Simulation summary

At the GGA-PBEsol level, rhombohedral ordered Sn₀.₄Si₀.₆ (#166) shows an average volume per atom of 25.5 Å³ per atom. At the PET-OMat-S (machine-learned potential) level, perovskite gadolinium scandate ([100] axis strained uniaxially by -3%) shows an energy difference ΔE with respect to the unstrained lattice of 8.405 meV/atom and an axial stress under uniaxial loading (tensile positive) of -6.904 GPa.